Simulation summary

HISS predicts that TaNi6Cd (P4/mmm) has a volume of 12.1 Å³ per atom.

GGA-PBEsol predicts that WTi2C3 (Amm2, No. 38) has a volume of 10.4 Å³ per atom.

r2SCAN+D3(BJ) predicts that Janus SnSSe (P3m1) (+1% uniaxial strain along [11-20]) has a volume of 24.7 Å³ per atom.

PET-OMat-S (machine-learned potential) gives Ba3Sr3Se2Te4 (C2) a volume of 39.1 Å³ per atom.

PET-MAD-S 1.6 (machine-learned potential) gives ordered SnS0.75Se0.25 (I4/mmm, No. 139) a volume of 25.4 Å³ per atom.

GGA-PBEsol predicts that RbGaH (R-3m, No. 166) has a volume of 23.2 Å³ per atom.

optB86b-vdW predicts that SrPdRuGe2 (F222, No. 22) has a volume of 19.4 Å³ per atom.

r2SCAN+rVV10 predicts that AgIn2AsS2 (I-4m2, No. 119) has a volume of 25.5 Å³ per atom.